## CuAgIrTi (F-43m, No. 216), on the lattice of TiIrPdCu
DFT-PBEsol results
average DOS within approximately ±0.2 eV of the Fermi level: 0.613 states/eV per atom
average band velocity magnitude at E$_{F}$: 4.267 10⁵ m/s